Calculated properties

compound  symmetry  system  theory  total spin moment m_s of the cell [μB]  max. atomic spin moment m_s [μB]
GaAl₅As₃Sb₃  Pm, #6  substitutional Ti on the Al site (site 2 of 5), sublattice concentration 1/20  v2-sregTM  0.998  0.830